## Fe3Al2Si4 (Cmcm), r2SCAN structure, axes a < c < b
PBEsol + Boltzmann transport with a constant mean free path results
remark: not checked against measurements
transverse orbital magnetoresistance Δρ/ρ (averaged over three axes, with field times mean free path at 100 T nm): 0.47 %
transverse orbital magnetoresistance Δρ/ρ (averaged over three axes, with field times mean free path at 1000 T nm): 31 %
longitudinal orbital magnetoresistance Δρ/ρ (averaged over three axes, with field times mean free path at 100 T nm): 0.14 %
longitudinal orbital magnetoresistance Δρ/ρ (averaged over three axes, with field times mean free path at 1000 T nm): 4.0 %

## CH3CH2OH* → CH2CH2OH* + H* on EtCp-precovered Ru(0001) (1.9 EtCp/nm²), slab area 1.59 × 10⁻¹⁴ cm² per cell
harmonic transition-state theory on optB88-vdW//rev-vdW-DF2 results
remark: the same calculation in rev-vdW-DF2 missed its lab check on clean surfaces' barriers; any barrier to entering the layer is left out
log10 of the reaction probability per collision from the gas (300 °C, if the layer doesn't block it): -6.1

## the Σ13 (111) twist grain boundary in fcc Al
RPBE results
remark: not checked against measurements
work of separation: 1.26 J/m²

## a-GaZnO (Ga:Zn = 2:1), O atom (bonded to 3 Ga; 3.27 Å from the defect) at an O vacancy holding one H (charge -1; as H on metal; the missing O was bonded to 2 Ga and 1 Zn; nearest metals Ga at 1.4 Å, Zn at 1.5 Å, Ga at 2.1 Å, Zn at 3.1 Å and Ga at 3.3 Å)
DFT (r2SCAN) results
remark: not checked against measurements; a learned potential made the glass; metals trap two of the electrons, and in HSE06 such forms are almost never as stable as charge +1; without the cell's charged background, about 0.2 eV higher per unit of positive charge; with the core hole its sign may differ
initial-state O 1s binding-energy shift (relative to its element's mean in the defect-free film): 0.73 eV
initial-state O 1s binding-energy shift (relative to the same atom without the defect): -0.17 eV

## bare (001)-oriented monoclinic WO3 surface, ordered monolayer of the amine C6H7N (R-NH2 → RNH2*, R = phenyl), coverage 3.69 molecules nm⁻², 2 per surface cell
rev-vdW-DF2 results
mean number of bonds to the surface: 1 per molecule
mean bond length from the molecule's N to the surface's W: 2.42 Å

## B11 ZrAg, r²SCAN geometry
DFT (PBEsol) results
mean Fermi velocity: 5.32 ×10⁵ m/s

## oxygen vacancy near the a-Al2O3/a-InGaZnO4 interface, 5.1 Å into the amorphous Al2O3 from interface 2, total charge +2, reaction: H in the O vacancy + H on a nearby anion → the vacancy + H2
DFT (r2SCAN) results
remark: one path at one site in one model; not checked against measurements
forward barrier: 0.98 eV

## a-GaZnO (Ga:Zn = 1:2), O atom (bonded to 3 Zn; 2.86 Å from the defect) at interstitial H (charge -1; as H on metal; nearest metals Zn at 1.7 Å, Zn at 1.7 Å, Zn at 2.8 Å, Ga at 2.8 Å and Zn at 3.1 Å)
DFT (r2SCAN) results
remark: such values missed their lab check; a learned potential made the glass; usually not the lowest form at this charge
quadrupole coupling C_Q of ¹⁷O: 4.94 MHz
field-gradient asymmetry η: 0.33

## c-In2O3, vacancy–Si complex (V_O–Si_In), charge +3, on the In site with 6 O at 2.13 to 2.23 Å, atom: In with 5 O at 2.10 to 2.25 Å, 2.3 Å from the defect
PBEsol ΔSCF on r²SCAN geometries results
remark: such values missed their lab check, which had only other elements
core-level In 3d binding-energy shift (relative to the same site in the perfect crystal): 1.49 eV
core-level In 3d binding-energy shift (relative to the mean over In's sites in the perfect crystal): 1.46 eV

## the product complex of the gas-phase ligand exchange RuF5 + Zn(C2H5)2 → Ru(C2H5)F4 + Zn(C2H5)F, quartet
ωB97M-V//ωB97X-D3(BJ) (ωB97X-V for some structures) results
remark: not checked against measurements; spin-contaminated
enthalpy at 298 K relative to the separated reactants: -326.3 kJ/mol

## pyridine adsorbed on fluorinated wurtzite ZnO(10-10), with 11.9 F per nm², molecular adsorption, coverage 0.75 nm⁻²
r²SCAN+rVV10 results
remark: the surface is metastable, as it has a lower form; a bond of the surface opens
shortest bond from adsorbate N to surface Zn: 2.00 Å
largest change in C-N bond length on adsorption: 0.010 Å

## AlClF2 adsorbate on Al-terminated γ-TiAl (110)
rev-vdW-DF2 results
remark: this method missed its lab check on binding energies
harmonic free energy of adsorption at 10 Pa (200 °C): -0.90 eV
harmonic free energy of adsorption at 10 Pa (300 °C): -0.64 eV
harmonic free energy of adsorption at 10 Pa (400 °C): -0.38 eV